Computed values

PBEsol predicts that In$_{2}$MgSe$_{6}$Zn$_{2}$ in P1 has a mean electron effective mass of 0.11 electron masses.
r2SCAN predicts that Ca$_{2}$Se$_{5}$Zn$_{3}$ in R3m has a mean electron effective mass of 0.18 electron masses.
PBEsol gives AgF$_{6}$NaSn$_{2}$ in R3 a mean electron effective mass of 0.83 electron masses.
r2SCAN predicts that Hg$_{2}$MgS$_{4}$Sn in I-42m has a mean electron effective mass of 0.47 electron masses.
MGGAC predicts that CaHg2Zn2S5 in R3m has a mean electron effective mass of 0.20 electron masses.
r2SCAN gives Pb$_{3}$S$_{3}$SeZn in R3m a mean electron effective mass of 0.27 electron masses.
r2SCAN gives Hf$_{3}$O$_{8}$Zr in P-43m a mean electron effective mass of 1.05 electron masses.
r2SCAN+D3(BJ) gives CsNa$_{2}$RbS$_{2}$ in P4mm a mean electron effective mass of 0.30 electron masses.
optB88-vdW gives Ag$_{2}$BaS$_{3}$SeSi in P1 a mean electron effective mass of 0.24 electron masses.
TASK predicts that Hg2Zn2Se3Te in P-4m2 has a mean electron effective mass of 0.08 electron masses.
PBEsol predicts that Ba2YAu5S6 in C2/m has a mean electron effective mass of 0.41 electron masses.
mBEEF predicts that Cd$_{5}$Mg$_{2}$Se$_{2}$Te$_{5}$ in R3m has a mean electron effective mass of 0.15 electron masses.
LDA gives BiNa$_{2}$O$_{4}$Y in P2/m a mean electron effective mass of 0.42 electron masses.
HSE06 predicts that Sn$_{2}$Te$_{5}$ in C2/m (remark: doubtful) has a mean electron effective mass of 0.20 electron masses.
LAK predicts that BGaNP in P3m1 ((0001) in-plane biaxial strain of -3.6%) has a mean electron effective mass of 0.25 electron masses.
PBEsol predicts that AlCdGaSSe$_{3}$ in P1 has a mean electron effective mass of 0.18 electron masses.
LDA gives AgGaGeSe$_{4}$ in I-4 a mean electron effective mass of 0.11 electron masses.
OFR2 predicts that PbCdSSe in R3m has a mean electron effective mass of 0.22 electron masses.
r2SCAN+D3(BJ)-ATM gives GeO$_{5}$ScY in C2/c a mean electron effective mass of 0.47 electron masses.
PBEsol gives Ba$_{3}$S$_{8}$Si$_{2}$Sr in C2 a mean electron effective mass of 0.92 electron masses.
PBEsol gives CdMgS$_{4}$Zn$_{2}$ in I-42m a mean electron effective mass of 0.18 electron masses.
r2SCAN predicts that Bi$_{2}$CdK$_{2}$Rb$_{2}$ in R-3m has a mean electron effective mass of 0.20 electron masses.
r2SCAN predicts that CaO$_{4}$Zn$_{3}$ in Amm2 has a mean electron effective mass of 0.26 electron masses.
HSE06+D3(BJ) predicts that HfS$_{3}$SeZr in Cm (remark: doubtful) has a mean electron effective mass of 0.57 electron masses.
mBJ predicts that N$_{2}$OTi$_{2}$ in Cmc2$_{1}$ has a mean electron effective mass of 1.06 electron masses.
SCAN gives BiLiOSe in P4/nmm a mean electron effective mass of 0.27 electron masses.
PBEsol predicts that Ca$_{2}$O$_{5}$Sc$_{2}$ in P4/mmm has a mean electron effective mass of 0.76 electron masses.
SG4 gives CuLiS in F-43m a mean electron effective mass of 0.19 electron masses.
LDA gives I$_{6}$Pb$_{2}$Sn in R-3m a mean electron effective mass of 0.32 electron masses.
MN15-L predicts that SrSnS2 in Cm has a mean electron effective mass of 0.18 electron masses.
rVV10 gives AsIn$_{3}$S$_{2}$Se$_{4}$ in Cm a mean electron effective mass of 0.14 electron masses.
MGGAC predicts that K2AuH5 in I4mm has a mean electron effective mass of 0.73 electron masses.